Task: estimate the DFT-PBEsol result for Ba₂CN₂Cl₂ (C2/m, no. 12).
Answer: average ε∞ 3.256 and long-wavelength index of refraction (isotropic average) 1.805

Q: What does HLE16 give for K₃Ag₃Sb₂ (R3̄m, no. 166)?
A: The average ε∞ is 5.905 and the long-wavelength index of refraction (isotropic average) is 2.430.

Q: What does DFT-PBEsol give for ScZnRhO₄ (Imma, no. 74) (+0.75% biaxial strain in the (100) plane) (remark: doubtful)?
A: The average ε∞ is 6.197 and the long-wavelength index of refraction (isotropic average) is 2.489.

Q: What does DFT-PBEsol give for Ba2WO5 (Pnma) (+3.6% uniaxial strain along [100])?
A: The average ε∞ is 4.559 and the long-wavelength index of refraction (isotropic average) is 2.135.

As measured, CaAl2Si2O8 (anorthite, P-1) has a refractive index of 1.584 (at 589 nm, single listed index) and a size of the birefringence of 0.013 (single crystal, at 589 nm).
Task: estimate the DFT-PBEsol result for CAS2 (P3̄, no. 147).
Answer: average ε∞ 2.690, long-wavelength index of refraction (isotropic average) 1.640 and refractive index difference ne − no 0.008

Task: estimate the DFT (LDA) result for PSeCl (P3m1, no. 156) (remark: doubtful).
Answer: average ε∞ 13.43 and long-wavelength index of refraction (isotropic average) 3.665

Q: What does r2SCAN+D3(BJ)-ATM give for Al₅C₃N (P6₃mc, no. 186) (+0.5% uniaxial strain along [11-20])?
A: The average ε∞ is 6.487 and the long-wavelength index of refraction (isotropic average) is 2.547.

As measured, ZnTe (F-43m) has an electronic permittivity of 7.4 and a refractive index of 2.8 (zincblende, at 1030 nm).
Task: estimate the DFT-r2SCAN result for ZnTe (F-43m).
Answer: average ε∞ 7.851, long-wavelength index of refraction (isotropic average) 2.802 and refractive index difference ne − no 0.000

Q: What does DFT-PBEsol give for Cs₂WO₂F₄ (C2/m, no. 12)?
A: The average ε∞ is 2.748 and the long-wavelength index of refraction (isotropic average) is 1.658.

Task: estimate the r2SCAN+D3(BJ)-ATM result for LaNbS₄ (I4₁/a, no. 88).
Answer: average ε∞ 7.609 and long-wavelength index of refraction (isotropic average) 2.758

Task: estimate the HLE16 result for LiTiRhPb (F4̄3m, no. 216) (at 2.5 GPa) (remark: doubtful).
Answer: average ε∞ 28.54 and long-wavelength index of refraction (isotropic average) 5.343

Task: estimate the DFT-r2SCAN result for Ba₃Y₂S₆ (I4/mmm, no. 139).
Answer: average ε∞ 4.764 and long-wavelength index of refraction (isotropic average) 2.183

Q: What does r2SCAN+D3(BJ) give for ordered SrLaAgSe₁.₅S₁.₅ (Cm, no. 8)?
A: The average ε∞ is 6.253 and the long-wavelength index of refraction (isotropic average) is 2.501.

Q: What does DFT-PBEsol give for YAgSn2S4 (P2/m) (+1% uniaxial strain along [001]) (remark: doubtful)?
A: The average ε∞ is 13.70 and the long-wavelength index of refraction (isotropic average) is 3.701.

Task: estimate the r2SCAN+D4 result for CsKAuSb (P2₁/m, no. 11) (at 2 GPa) (remark: doubtful).
Answer: average ε∞ 6.991 and long-wavelength index of refraction (isotropic average) 2.644

Q: What does DFT-PBEsol give for Ba₂SrIn₄O₉ (R32, no. 155)?
A: The average ε∞ is 4.731, the long-wavelength index of refraction (isotropic average) is 2.175 and the refractive index difference ne − no is 0.046.

Task: estimate the DFT-PBEsol result for ordered NaBa₀.₅Sr₀.₅Bi (P4̄m2, no. 115) (remark: doubtful).
Answer: average ε∞ 7.977 and long-wavelength index of refraction (isotropic average) 2.824

Task: estimate the r2SCAN+D3(BJ) result for FrLiHgTe₂ (I4̄m2, no. 119) (remark: doubtful).
Answer: average ε∞ 6.697 and long-wavelength index of refraction (isotropic average) 2.588

Task: estimate the EV93 result for M'-YTaO4 (P2/c) (-1% biaxial strain in the (010) plane).
Answer: average ε∞ 4.451 and long-wavelength index of refraction (isotropic average) 2.110

Experimentally, SnO2 (cassiterite, P42/mnm) has a refractive index of 1.9968 (at 589 nm). Experimentally, SnO2 (rutile, P42/mnm) has an electronic permittivity of 4 (directional average).
Q: What does r2SCAN+D3(BJ)-ATM give for tin(IV) oxide (Ibam, no. 72)?
A: The average ε∞ is 3.409 and the long-wavelength index of refraction (isotropic average) is 1.846.

Task: estimate the DFT-PBEsol result for YLuVAsO₈ (I4̄m2, no. 119).
Answer: average ε∞ 4.036, long-wavelength index of refraction (isotropic average) 2.009 and refractive index difference ne − no 0.186

Q: What does DFT-PBEsol give for Y4SeS5 (Cm)?
A: The average ε∞ is 6.561 and the long-wavelength index of refraction (isotropic average) is 2.562.

Task: estimate the DFT-PBEsol result for K6B2AsP3 (P1).
Answer: average ε∞ 4.569 and long-wavelength index of refraction (isotropic average) 2.138

Task: estimate the DFT-PBEsol result for MgCd2Zn2Te5 (Imm2) (remark: doubtful).
Answer: average ε∞ 8.200, average lattice thermal conductivity at room temperature 4.446 W/mK, direction-averaged lattice contribution to the thermal conductivity at room temperature with every element isotopically pure 4.535 W/mK and long-wavelength index of refraction (isotropic average) 2.864